{"compound": "BaCdIn3", "space_group": "I-4m2, no. 119", "system": "+2% axial strain in the [100] direction", "method": "PET-MAD-S 1.6 (machine-learned potential)", "minimum optical phonon frequency ω_min at the Γ point (imaginary modes negative) [1/cm]": 25.70}
{"compound": "Ge3Si2Sn", "space_group": "Cm, no. 8", "system": "+2% isotropic strain within the (001) plane", "method": "PET-OMAD-S (machine-learned potential)", "minimum optical phonon frequency ω_min at the Γ point (imaginary modes negative) [1/cm]": 65.97}
{"compound": "L12 Au3Cu", "system": "-4.5% axial strain in the [111] direction", "method": "PET-OMAD-S (machine-learned potential)", "minimum optical phonon frequency ω_min at the Γ point (imaginary modes negative) [1/cm]": 76.66}
{"compound": "rhombohedral BiAlO3", "space_group": "R3c", "system": "+2.4% biaxial strain in the (11-20) plane", "method": "r2SCAN+D3(BJ)-ATM", "minimum optical phonon frequency ω_min at the Γ point (imaginary modes negative) [1/cm]": 62.03, "orientationally averaged electronic relative permittivity ε_r,∞": 5.275, "long-wavelength refractive index n_∞ averaged over polarisation directions": 2.297}